Calculated properties

Q: What does DFT (PBEsol) give for Be at the In position in zinc blende indium(III) phosphide (substitution level 1/16) (remark: doubtful)?
A: The substitutional energy is 0.58 eV.

Task: estimate the DFT (PBEsol) result for a neutral Ba vacancy defect (12-fold site) in In2Ba3O5Se in P4/mmm, tetragonal (supercell of 33 atoms).
Answer: average outward movement of the atoms coordinating the defect site 0.156 Å and largest host-atom relaxation distance 0.373 Å

Q: What does r2SCAN+SOC give for a (11-20)-oriented Sn2Zn2LaMg2 surface in R-3m, rhombohedral (11.7 Å thick layer)?
A: The electron work function is 3.76 eV.

Q: What does DFT-LDA give for silver aluminum diselenide in Pna21, orthorhombic?
A: The calculated Eg is 1.16 eV.
Experimentally, AgAlSe2 (chalcopyrite, I-42d) has a band gap of 2.55 eV.

Task: estimate the DFT (PBEsol) result for the (001) surface of TiPt in Pnma (10.9 Å film).
Answer: electron work function 4.08 eV

Task: estimate the HISS result for a (11-20)-oriented ZnPd2Mg6 surface in P-3m1, trigonal (4.6 Å thick layer).
Answer: calculated Eg 0.00 eV

Q: What does optB88-vdW give for In9Ga3SbSe11 in P3 (far pair)?
A: The calculated E_LUMO − E_HOMO is 0.000 eV.

Task: estimate the rev-vdW-DF2 result for Mo2VWSe8 in Cm, monoclinic.
Answer: formation energy from the elements -0.65 eV/atom

Task: estimate the hybrid DFT (HSE06) result for W5Mo in C2/m.
Answer: density of states N(E) averaged over approximately EF ± 0.2 eV 0.341 states/eV per atom

Task: estimate the hybrid DFT (HSE06) result for a neutral Te vacancy defect in manganese ditelluride in Cmcm, orthorhombic (supercell of 24 atoms).
Answer: total magnetization of the cell 0.040 Bohr magnetons and highest spin magnetic moment among all atomic sites 4.157 Bohr magnetons

Q: What does DFT (r2SCAN) give for Ru6Hf2B in Fm-3m, cubic?
A: The density of states N(E) averaged over approximately EF ± 0.4 eV is 1.053 states/eV per atom.

Q: What does r2SCAN+SOC give for a neutral Al vacancy (next to 6 Al, 2 Co and 6 Ru) in RuCoAl2 in Pmm2 (24-atom cell, from the pure elements)?
A: The E_form is 4.54 eV.